First-principles data

gaseous SiCl3(OSiH3), name: trichloro(siloxy)silane | binary-encounter-Bethe (BEB) theory on Hartree-Fock orbitals with an ωB97M-V threshold (remark: not checked against measurements) | 100 eV total electron ionisation (EI) cross-section 15.5 Å² | 200 eV total electron ionisation (EI) cross-section 12.2 Å² | 500 eV total electron ionisation (EI) cross-section 7.06 Å² | 1000 eV total electron ionisation (EI) cross-section 4.25 Å²
gaseous SeO2Cl, name: chlorodioxoselenium | binary-encounter-Bethe (BEB) theory on Hartree-Fock orbitals with an ωB97M-V threshold (remark: not checked against measurements; its ionization threshold is unsure) | 100 eV total electron ionisation (EI) cross-section 8.14 Å² | 200 eV total electron ionisation (EI) cross-section 6.76 Å² | 500 eV total electron ionisation (EI) cross-section 4.10 Å² | 1000 eV total electron ionisation (EI) cross-section 2.52 Å²